crystal, symmetry, system, method, remark, density of states within about 0.2 eV of the Fermi level [states/eV per atom]
Ni3Sn, P63/mmc, "(0001) surface, 8.4 Å film", RPBE, doubtful, 0.917